Calculated properties

crystal	space group	system	functional	remark	change in relaxed work of separation per He atom (bulk-to-surface segregation energy, negative if embrittling) [eV]	change in relaxed work of separation ΔW_sep/W_sep,0 relative to the pure crystal [%]	relaxed work of separation W_sep (both surfaces combined) [J/m²]
molybdenum	Im-3m	cleavage fracture along a (100) sheet of He_i defects, 2.52 He atoms/nm² (1 per 4 primitive surface cells), charge-neutral supercell, cleaved between atomic layers 1.58 Å apart	PBEsol on rescaled r2SCAN geometries	not checked against measurements; may be of another magnetic state	-5.18	-29.9	4.96